Computed values

Cd3Sn2SeTe4 (Imm2, no. 44) was studied in r2SCAN, where its mass per unit volume equals 6.742 g/cm^3, its average nearest-neighbor distance equals 3.001 Å, its a equals 4.317 Å, its unit-cell edge length b equals 6.173 Å, its lattice parameter c equals 21.52 Å and its avg. NN distance at the Cd site (6 neighbors) equals 3.045 Å.

Within HSE06, Ba3ScAlO6 (Cmmm) is found to have a mass per unit volume of 5.606 g/cm^3, an average nearest-neighbor distance of 2.133 Å, an a of 5.649 Å, a unit-cell edge length b of 21.54 Å and a lattice parameter c of 5.647 Å.

VRuCoPd (Pmmm, no. 47) was studied in r2SCAN, where its mass per unit volume equals 10.35 g/cm^3, its average nearest-neighbor distance equals 2.566 Å, its a equals 3.614 Å, its unit-cell edge length b equals 3.644 Å, its lattice parameter c equals 3.865 Å and its avg. NN distance at the Pd site (12 neighbors) equals 2.623 Å.

Within PBEsol, Fe2InN (P6_3/mmc, no. 194) is found to have a mass per unit volume of 8.598 g/cm^3, an average nearest-neighbor distance of 2.134 Å, an a of 2.951 Å, a lattice parameter c of 12.32 Å and an avg. NN distance at the Fe site (3 neighbors) of 1.918 Å.